Calculated properties

At the TASK level, Si substituting for Hf near the a-HfO2/a-InGaZn4O7 interface (distance to interface 1 = 2.5 Å, in a-HfO2, O coordination number 7) (remark: one site in one model; shallow levels aren't counted; includes a wider rearrangement of the stack) shows a q(EF = E_VBM), a-InGaZn4O7 of 2 e and a most stable charge state when EF lies at the CBM of a-InGaZn4O7 of 0.00 e.